Simulation summary

Within HSE06, CaPdSn (P4/nmm) (on the lattice of CaNiSn) is found to have a DOS within ~0.2 eV of E_F of 0.458 states/eV per atom.